When HCl/AlN(10-10) (1.1 molecules nm⁻² adsorbed on the clean surface) (0.93 nm² slab cell) is calculated with HSE06//r2SCAN+rVV10, the highest occupied state of the slab's upper half relative to the vacuum level is -6.75 eV and the LUMO energy of the top half of the slab with respect to the vacuum level is -2.68 eV.
We ran HSE06//r2SCAN+rVV10 on adsorbate-free β-Si3N4(10-10) (1.32 nm² slab cell) and found that its highest occupied state of the slab's upper half relative to the vacuum level is -5.70 eV and its LUMO energy of the top half of the slab with respect to the vacuum level is -2.94 eV.
When initially bare rutile TiO2(110), after replacing 1.7 O per nm² by 2 Br each (1.15 nm² cell) is calculated with r2SCAN+rVV10 (remark: a rebuilt layer, which a real surface needn't reach; sensitive to the slab's thickness), the highest occupied state of the slab's upper half relative to the vacuum level is -7.96 eV and the LUMO energy of the top half of the slab with respect to the vacuum level is -5.77 eV.
We ran r2SCAN+rVV10 on a rearranged form of bare β-Ga2O3(010), after replacing 5.1 O per nm² by S (1.37 nm² slab cell) and found that its highest occupied state of the slab's upper half relative to the vacuum level is -6.89 eV and its LUMO energy of the top half of the slab with respect to the vacuum level is -4.27 eV.
We ran r2SCAN+rVV10 on bare HfO2(001) (monoclinic, rearranged, 8.5 HBr adsorbed per nm²) (1.05 nm² slab cell) (remark: a rebuilt layer, which a real surface needn't reach) and found that its highest occupied state of the slab's upper half relative to the vacuum level is -7.56 eV and its LUMO energy of the top half of the slab with respect to the vacuum level is -3.93 eV.
We ran r2SCAN+rVV10 on HBr-adsorbed α-quartz SiO2(0001) (3.5 molecules/nm², initially bare with Si–O–Si termination) (1.44 nm² slab cell) (remark: a rebuilt layer, which a real surface needn't reach) and found that its highest occupied state of the slab's upper half relative to the vacuum level is -7.53 eV and its LUMO energy of the top half of the slab with respect to the vacuum level is -1.72 eV.